compound  symmetry  system  functional  conductivity effective mass m*_c for 10¹⁹ cm⁻³ n-type doping at 600 K [m0]  n-type complexity factor N_v*K* at 600 K and n = 10¹⁹ cm⁻³  best-axis power factor S²σ at optimal electron doping at 600 K for a relaxation time of 10 fs [μW/(cm K²)]  transport effective mass at a hole density of 10¹⁹ cm⁻³ and 600 K [m0]  hole Fermi-surface complexity factor (carrier density 10¹⁹ cm⁻³, T = 600 K)  maximum p-type power factor along the best axis at 600 K (τ = 10 fs) [μW/(cm K²)]
tetragonal TlInSe2  I4/mcm  temperature: 600, doping: 19  DFT-r2SCAN  0.49  1.1  20.7  0.53  1.1  11.6